Computed values

the reaction NiCl* + H* → Ni* + HCl* on Al-terminated NiAl(100); rev-vdW-DF2 (remark: this method missed its lab check; freeing the products takes more than this barrier; the path's real top is probably higher; only an estimate, as no saddle converged; a reactant or product has no intact minimum); Ea relative to separately adsorbed reactants 2.27 eV
alpha-aluminum oxide [R-3c], complex formed by germanium incorporated on the aluminum sublattice and fluorine incorporated on the oxygen sublattice, charge +1, spin 1/2, about C1 symmetry, nucleus: Al with 6 O at 1.86 to 1.97 Å, 3.55 Å from the atom with the most spin; PBEsol on HSE06 geometries (remark: this charge is never the stable one); e²qQ/h of ²⁷Al 1.96 MHz; spin density integrated over the atom's Voronoi cell 0.004 electrons
clean Ti(0001), ordered monolayer of the thiol C6H6S (R-SH → RS* + ½ H2, R = phenyl), surface density 3.37 molecules per nm², 1 in each cell; rev-vdW-DF2 (remark: this kind of calculation missed its lab check; r2SCAN+rVV10's magnetism here may be an artefact; such changes were mostly too negative; a ring has leant over, and binds through its carbons; without spin, though the layer may be magnetic); change in work function after coating (Δφ) -1.02 eV
one K atom on free-standing monolayer h-BN with a six-atom hole (one ring) whose 6 rim atoms each carry one H, where it lands; r²SCAN+rVV10; closest K–H distance 3.07 Å
B substituting for C close to the interface of SiO2 with the polar 4H-SiC surfaces, 1.3 Å into the 4H-SiC from interface 1, the Si face, (0001), of 4H-SiC against SiO2, at a site bonded to 4 Si, Fermi level at the VBM of 4H-SiC, against α-rhombohedral B and graphite; HISS (remark: one site in one model; includes a wider rearrangement of the stack; not checked against measurements); defect formation energy in charge state +1 3.32 eV
4H-silicon carbide, complex formed by interstitial carbon and sulfur incorporated on the carbon sublattice, C site with quasi-cubic stacking, spin magnetic moments of 1 μB in the +3 charge state and 0 μB in the +2 charge state, with the +2 state in a metastable atomic configuration; DFT (r2SCAN) (remark: the pair isn't bound at some charges; such values missed their lab check); Franck–Condon shift dFC in charge state +3, from the geometry of charge state +2 0.78 eV; Huang–Rhys factor in charge state +3, starting from the geometry of charge state +2 20; accepting-mode phonon energy ħΩ for charge state +3, along the +3/+2 configuration coordinate 35 meV; Franck–Condon shift dFC in charge state +2, from the geometry of charge state +3 0.69 eV; Huang–Rhys factor in charge state +2, starting from the geometry of charge state +3 12; accepting-mode phonon energy ħΩ for charge state +2, along the +3/+2 configuration coordinate 51 meV
lone Al atom adsorbed on Ta(110) with both in-plane lattice constants expanded by 1.5%; DFT (PBEsol) (remark: the same calculation in r2SCAN+rVV10 missed its lab check on metal adatoms); Ead, free-atom reference (negative for exothermic adsorption) -4.003 eV
SiH3N(CH3)2 + (CH3)2NNH2 → SiH3NHN(CH3)2 + HN(CH3)2 (gas-phase protonolysis); transition-state theory with Eckart tunneling on r²SCAN-D4//ωB97X-D3(BJ) (remark: the same calculation in ωB97M-V missed its lab check on rates); decadic logarithm of the reaction rate constant in cm³ per molecule per second at 100 °C in the high-pressure limit -26.8; decadic logarithm of the reaction rate constant in cm³ per molecule per second at 200 °C in the high-pressure limit -24.6; decadic logarithm of the reaction rate constant in cm³ per molecule per second at 300 °C in the high-pressure limit -23.1; decadic logarithm of the reaction rate constant in cm³ per molecule per second at 400 °C in the high-pressure limit -22.0